{"formula": "Ho2Be2SiO7", "sg": "P-421m", "xc": "r²SCAN", "⟨V_Bader⟩(Ho) [Å3]": 12.8, "⟨V_Bader⟩(Be) [Å3]": 1.3, "⟨V_Bader⟩(Si) [Å3]": 2.7, "⟨V_Bader⟩(O) [Å3]": 13.3}